compound, case, method, remark, result
hydroxylated α-Al2O3(0001) slab carrying 15.3 bridging OH groups per square nanometer of surface, "B atom (bonded to 3 O of the surface) of the adsorbed product of the step O-H* + (O)2BCl* → (O)3B* + HCl (earlier: BCl3 binds at O-H and loses Cl as HCl, then the grafted group loses Cl as HCl to another O-H), adsorbed at a surface density of 0.73 × 10¹⁴ per cm²", PBEsol ΔSCF on r2SCAN+rVV10 geometries, not checked against measurements; the product may have lower forms, XPS chemical shift of B 1s vs. B bonded to 3 Cl in BCl3(g) -3.77 eV
a-GaZnO (Ga:Zn = 5:1), "Ga atom (with a share of the trapped electrons; neighbours O at 1.86, 1.97 and 1.98 Å; nearest metal Ga at 2.51 Å; 1.26 Å from the defect) at an O vacancy (charge 0; the missing O was bonded to 3 Ga; nearest metals Ga at 1.3 Å, Ga at 1.4 Å, Ga at 3.0 Å, Ga at 3.2 Å and Ga at 3.5 Å)", r²SCAN, a learned potential made the glass; includes a lasting rearrangement of the glass, "change in atomic-sphere s occupancy Δn_s (same atom, with the defect minus without) 0.10"
Pca2₁ ZrO2, "(011) orientation, +1% biaxial strain, uniform P reversal, +P → tetragonal → -P", r2SCAN+rVV10, not checked against measurements, "ferroelectric switching barrier 44.1 meV per formula unit; spontaneous polarisation along c, taken as half the switched charge 51.0 μC/cm2; out-of-plane spontaneous polarization 35.6 μC/cm2"
"gas-phase oxidative addition of CH3CH2I to (acetylacetonato)(1,5-cyclooctadiene)rhodium, giving Rh(C2H5)(acac)(cod)I", "acac: acetylacetonate, cod: 1,5-cyclooctadiene", ωB97M-V//ωB97X-D3(BJ), this method missed its lab check on activation energies; backside and radical paths weren't searched, "enthalpy of activation at 298 K (singlet pathway, from separated reactants) 138.1 kJ mol⁻¹"